{"formula": "Zn2V2O7", "sg": "P-1", "case": "no spin", "xc": "r2SCAN+rVV10", "ΔHf [eV atom⁻¹]": -2.21}
{"formula": "orthorhombic F4 W1", "sg": "Immm, No. 71", "xc": "DD-RSH-CAM with spin-orbit coupling", "computed difference between the lowest direct and fundamental band gaps (E_dir − Eg) in DD-RSH-CAM [eV]": 0.27}
{"formula": "cubic N27 Th26", "sg": "Fm-3m, No. 225", "xc": "DFT (r2SCAN)", "crystallographic density Dx [g/cm³]": 11.44, "E_coh [eV atom⁻¹]": 7.05, "DOS at the Fermi level [per eV per atom]": 0.465}
{"formula": "β-Bi2Ti4O11(110) slab", "xc": "DFT (r2SCAN)", "surface formation energy [J/m^2]": 0.65}
{"formula": "C40 WSi2", "xc": "r2SCAN+rVV10", "computed Eg [eV]": 0.12, "expt.": "WSi2 (hexagonal, P6222): band gap 0.4 eV (film, resistivity vs temperature)"}
{"formula": "monoclinic Ir1 O4 Pd1", "sg": "P2/m, No. 10", "xc": "DFT (r2SCAN)", "magnetic moment [μB per atom]": 0.00}
{"formula": "orthorhombic Ba1 Cu1 Se1 Te2 Y1", "sg": "Cmcm, No. 63", "xc": "r2SCAN+rVV10", "shear modulus G [GPa]": 30, "Young's modulus E [GPa]": 74}
{"formula": "orthorhombic Cd1 Hf2 Ni1 O7", "sg": "Cmcm, No. 63", "xc": "DFT (r2SCAN)", "bulk elastic modulus [GPa]": 212}